Calculated properties

## CrTi<sub>2</sub>Zr<sub>2</sub>N<sub>5</sub>(110) surface in I4mm, 6.6 Å thick film
DFT (r2SCAN) results
remark: not the ground state
mean NN distance: 2.085 Å
film thickness measured between the outermost atomic centers: 4.681 Å
shortest interatomic contact: 1.959 Å

## Ti<sub>3</sub>Zr<sub>3</sub>Ge<sub>2</sub>Si(10-10) surface in P-62m, 6.1 Å thick film
DFT (r2SCAN) results
mean NN distance: 2.638 Å
film thickness measured between the outermost atomic centers: 4.523 Å
shortest interatomic contact: 2.509 Å

## AgCoY<sub>2</sub>(110) surface in P4/mmm, 4.7 Å thick film
DFT-PBEsol results
mean NN distance: 2.588 Å
film thickness measured between the outermost atomic centers: 2.638 Å
shortest interatomic contact: 2.471 Å

## VZr<sub>3</sub>Te<sub>8</sub> in R-3m, atomically thin sheet, 2-layer stack
r2SCAN+D3(BJ) results
mean NN distance: 2.833 Å
height difference Δz between the highest and lowest atoms: 10.66 Å
average interlayer spacing: 7.006 Å

## IrKF<sub>6</sub>(11-20) surface in R-3m, 11.4 Å thick film
hybrid DFT (HSE06) results
mean NN distance: 1.997 Å
film thickness measured between the outermost atomic centers: 10.52 Å
shortest interatomic contact: 1.847 Å

## ilmenite-type SnZnO<sub>3</sub>(11-20) surface in R-3, 5.3 Å thick film
hybrid DFT (HSE06) results
mean NN distance: 1.980 Å
film thickness measured between the outermost atomic centers: 4.418 Å
shortest interatomic contact: 1.944 Å

## Ti3Cu4Ge2 in P-62m, (10-10) surface, 5.3 Å film
DFT (r2SCAN) results
mean NN distance: 2.431 Å
film thickness measured between the outermost atomic centers: 3.900 Å
shortest interatomic contact: 2.394 Å

## PdCo, (0001) surface slab, thickness ≈ 8 Å, indexed as {111} in the underlying cubic cell, Ag substituted for the outermost Pd
DFT-PBEsol results
mean NN distance: 2.499 Å
height difference Δz between the highest and lowest atoms: 6.372 Å
distance from a substituted site to the nearest host atom in the film: 2.745 Å